DFT results

[PBEsol] Ga₂AlAs₂Sb in Pmn2₁: formation energy per atom = -0.26 eV/atom
[MACE-MPA-0 (machine-learned potential)] ordered K₂Na₂OI₁.₅Cl₀.₅ in Amm2: formation energy per atom = -1.40 eV/atom
[vdW-DF-cx] CoCu in C2/m (remark: doubtful: it includes the strain energy of another functional's geometry): formation energy per atom = 0.16 eV/atom
[MS2] ScAlBr5Cl in P1 (remark: doubtful: it includes the strain energy of another functional's geometry): formation energy per atom = -1.54 eV/atom